HfO2/SiO2 on (001) Si0.75Ge0.25 coherently strained to silicon, Si atom (bonded to 1 H at 1.49 Å, 2 Si at 2.35 to 2.36 Å and 1 Ge at 2.40 Å; bonded to the added H; 1.5 Å into the Si0.75Ge0.25 from the Si0.75Ge0.25/SiO2 interface at the channel's upper face) at a Si vacancy with added H (charge 0; spin moment 1 μB; 2.7 Å into the Si0.75Ge0.25 from the Si0.75Ge0.25/SiO2 interface at the channel's upper face) in a stack by HSE06 (remark: one small model of the interface; the alloy is an ordered stand-in) => IAO-derived net atomic charge q(Si) in the ground state -0.06 e
SiO2/Si3N4 stack, Si atom (bonded to 1 O at 1.62 Å and 3 N at 1.73 to 1.79 Å; bonded to the added O; 3.1 Å into the amorphous Si3N4 from the interface) at interstitial O (charge 0; 2.9 Å into the amorphous Si3N4 from the interface) in a stack by HSE06 (remark: one small model of the interface; atoms move off their sites) => IAO-derived net atomic charge q(Si) in the ground state 1.56 e